First-principles data

HSE03 predicts that tetragonal MgFe4Rh5 (P4/mmm) has a net magnetic moment μ of 1.9 Bohr magnetons per atom.
DFT (r2SCAN) predicts that the neutral magnesium self-interstitial in tetragonal MgSc2RuC (P4/mmm) (30-atom supercell) has a DOS within ~0.4 eV of EF of 0.422 states/eV per atom.
MGGAC predicts that orthorhombic YSc2In3N6 (Pmmm) has a theoretical max. energy gap near EF of 1.081 eV and a theoretical E_LUMO − E_HOMO of 1.081 eV.
r2SCAN+D3(BJ)-ATM gives the (010) surface plane of monoclinic Ba4SiCl4 (C2/m) (9.3 Å thick layer) a surface formation energy of 0.5 J m-2.
DFT (PBEsol) predicts that Zn substituting for Ga (site 2 of 3) in Y2Pt3PdGa4 (C222) (1 in 12) has an energy of substitution of 0.4 eV.
DFT (r2SCAN) gives a neutral platinum antisite on the titanium site in orthorhombic Ti2PtPd (Cmmm) (32-atom supercell) an average outward relaxation of the first-neighbor shell around the defect of -0.019 angstrom and a maximum displacement of a host atom from its unrelaxed position of 0.135 angstrom.
hybrid DFT (HSE06) predicts that the (110) surface plane of tetragonal AgZn4 (I4/m) (8.7 Å thick layer) has a theoretical VBM–CBM gap of 0.0 eV.
MACE-MPA-0 (machine-learned potential) gives CrIr2Ru3 (Amm2) a formation energy from the elements of -0.1 eV atom⁻¹.
DFT (r2SCAN) gives Fe substituting for Ti in half-Heusler TiPtGe (F-43m) (1 in 8) a cell parameter a of 5.944 angstrom, a mean distance between the dopant and its 4 nearest neighbours of 2.581 angstrom and a relative change in volume per atom of -0.175 %.
rVV10 gives monoclinic TaSn3SSe7 (Pm) a DOS within ~0.4 eV of EF of 0.255 states/eV per atom, a G_Hill of 14.48 GPa, a Young's modulus (Voigt–Reuss–Hill average) of 37.84 GPa and a Poisson's ratio from the Hill-averaged bulk and shear moduli of 0.307.
HISS predicts that the (001) surface of InGa2AlO6 (C2/c) (7.8 Å film) has a CBM depth below vacuum of 4.1 eV.
WC predicts that the (0001) surface of MgAg4Al2 (R-3m) (6.9 Å film) has a DOS within ~0.2 eV of EF of 0.289 states/eV per atom.
PET-OMAD-S (machine-learned potential) predicts that monoclinic Au5Cu2 (C2/c) has a lowest Γ-point phonon frequency excluding acoustic modes (imaginary reported as negative) of 41.58 cm-1.
hybrid DFT (HSE06) predicts that the (010) surface plane of orthorhombic TiMo (Pmmn) (4.7 Å thick layer) has a workfunction of 3.6 eV.
HSE06+D3(BJ) predicts that BiSb5Te9 (P3m1) has a theoretical max. energy gap near EF of 0.504 eV and a theoretical E_LUMO − E_HOMO of 0.504 eV.
DFT (PBEsol) predicts that the (001) surface plane of orthorhombic YCuS2 (P2_12_12_1) (6.2 Å thick layer) has a theoretical lowest direct bandgap of 1.631 eV.